Calculated properties

| crystal | case | method | remark | shortest bond length Mo-Mo [Å] | longest bond length Mo-Mo [Å] | bond length Mo-Cl (to the adsorbate) [Å] |
|---|---|---|---|---|---|---|
| uncovered (110) face of molybdenum | surface Mo atom (bonded to 10 Mo, and to Cl of the adsorbate; level with the adsorbate-free surface's top heavy atom; one of 6 alike) beside the adsorbed product of the step MoCl5 → MoCl4* + Cl*, coverage 0.89 × 10¹⁴ cm⁻² | r2SCAN+rVV10 | the product may have lower forms | 2.62 | 3.16 | 2.76 |